Simulation summary

Within HSE06 (relaxed in HSE06), the O-site F dopant in low-density a-InGaZnO$_4$ (4.75 g/cc) (E$_F$ at the CBM, chemical potentials referenced to ½F$_2$ and ½O$_2$) (remark: a learned potential made the glass; not checked against measurements) is found to have a standard deviation over sites of the formation energy (charge +1) of 0.28 eV.